Calculated properties

When SrZrNi4P4 (C2/m) (-1.5% biaxial strain in the (100) plane, other dimensions held) is calculated with optB86b-vdW, the electronic density of states near the Fermi level (within about 0.2 eV) is 0.312 states/eV per atom.
When Fe2O3 (R-3c) (-1% uniaxial strain along [0001]) is calculated with DFT (PBE), the electronic density of states near the Fermi level (within about 0.2 eV) is 0.794 states/eV per atom, the spin polarisation near the Fermi level is -98.57 %, the maximum local spin moment is 0.944 μ_B, the strain energy per atom is 0.642 meV/atom and the σ_uniaxial (tensile > 0) is -2.286 GPa. In experiments on unstrained Fe2O3 (α, corundum, R-3c), the ordered moment is 5 μB (for Fe).
We ran r2SCAN+rVV10 on WVS3Te (P3m1) and found that its electronic density of states near the Fermi level (within about 0.2 eV) is 0.267 states/eV per atom, its spin polarisation near the Fermi level is -63.42 % and its maximum local spin moment is 0.932 μ_B.
When AuIn2 (Fm-3m) (-0.5% biaxial strain in the (001) plane) is calculated with rSCAN, the electronic density of states near the Fermi level (within about 0.2 eV) is 0.325 states/eV per atom and the average Fermi velocity is 12.11 10⁵ m/s.